Computed values

Task: estimate the PBEsol result for the band of the Si-N stretch of NH2 bonded to Si (4 modes per cell) on Si(100)-(2×1) surface made up of H–Si–Si–NH2 dimers with all NH2 groups on one side of the row (supercell cross-section 1.2 nm²) (remark: not checked against measurements).
Answer: out-of-plane IR intensity per cell 40 km/mol

Q: What does PBEsol give for the band of the bend of OH bonded to Si and Zn (one mode per cell) at the reacting site before the step Zn-O-H* + HfCl4 → Zn-O-HfCl3* + HCl (earlier: ZnMe2 binds at O-H and loses Me as CH4, then H2O replaces the grafted group's Me with OH, releasing CH4) on α-cristobalite SiO2(101) with 4.9 single silanols per nm² (1.6 nm² cell) (remark: not checked against measurements)?
A: The out-of-plane IR intensity per cell is 28 km/mol.

Task: estimate the PBEsol result for the band of the Hf-N stretch of NH2 bonded to Hf (one mode per cell) at the reacting site before the step N-HfCl2(NH2)* + NH3 → N-HfCl(NH2)2* + HCl (earlier: HfCl4 binds at N-H and loses Cl as HCl, then NH3 replaces the grafted group's Cl with NH2, releasing HCl) on β-Si3N4(0001) with NH2 and NH coverages of 6.0 and 6.0 nm⁻² (supercell cross-section 1.5 nm²) (remark: not checked against measurements; less sure, as it couples to atoms that were held; rough, from few k-points).
Answer: IR intensity per cell summed over both in-plane directions 220 km/mol

Q: What does r2SCAN+rVV10 give for the band of the rock of CH3 bonded to In (the lower in wavenumber of 2 such; 2 modes per cell) at the reacting site after the step O-H* + InMe3 → O-InMe2* + CH4 on hydroxylated monoclinic HfO2(-111), with 2.3 terminal OH and 2.3 bridging OH per nm² (1.3 nm² cell) (remark: not checked against measurements; noisy force constants; the product may have lower forms)?
A: The out-of-plane IR intensity per cell is 2.3 km/mol.

Task: estimate the rev-vdW-DF2 result for the band of the bend of OH bonded to Ga and In (the higher in wavenumber of 2 such; one mode per cell) at the reacting site after the step O-MoO2Cl* + H2O → O-MoO2(OH)* + HCl (earlier: MoO2Cl2 binds at O-H and loses Cl as HCl) on a-InGaZnO4 (6.9 OH/nm²) (supercell cross-section 1.2 nm²) (remark: not checked against measurements; one small patch, and a learned potential made the glass; the product may have lower forms).
Answer: out-of-plane IR intensity per cell 0.8 km/mol

Task: estimate the rev-vdW-DF2 result for the band of the bend of CH bonded to two C and Co (mixed with the C-C stretch of CH bonded to two C and Co; the 4th highest in wavenumber of 6 such; 2 modes per cell) at the reacting site after the step CoCp(CO)2 → Co(C5H5)(CO)* + CO* on bare Rh(111) surface (supercell cross-section 1.0 nm²) (remark: not checked against measurements; the product may have lower forms).
Answer: out-of-plane IR intensity per cell 0.4 km/mol

Task: estimate the r2SCAN+rVV10 result for the band of the skeletal bend at N bonded to two C and two Ru (mixed with the rock of CH3 bonded to N; skeletal bend at N bonded to two C, Ru and Ti; the higher in wavenumber of 2 such; 2 modes per cell) at the reacting site after the step Ti(NMe2)4 → Ti(NMe2)3* + NMe2* on bare Ru(0001) (1.0 nm² cell) (remark: not checked against measurements; the product may have lower forms).
Answer: out-of-plane IR intensity per cell 3.0 km/mol